DFT results

| Crystal | Symmetry | Functional | Result |
|---|---|---|---|
| tetragonal Ti3Nb2Fe4CuAs5 | I-4m2, No. 119 | r²SCAN | volume 15.0 Å³/atom |
| hexagonal Ti2B2C | P63/mmc, No. 194 | r²SCAN | phonon-limited resistivity at 300 K along the best direction in r2SCAN 7.29 μΩ cm; ratio of the highest to the lowest resistivity by direction in r2SCAN 1.34; phonon-limited resistivity at 77 K by Ziman's formula in r2SCAN 0.24 μΩ cm; rise of the phonon-limited resistivity with temperature at 300 K in r2SCAN 0.553 % per K; Drude lifetime of the electrons at 300 K in r2SCAN 50.6 fs; plasma energy in r2SCAN 3.32 eV |